Compound & System & Functional & Zero-point energy [eV] \\
\hline
gaseous Al(OMe)2 & name: dimethoxoaluminium & ωB97X-D3(BJ) & 2.292 \\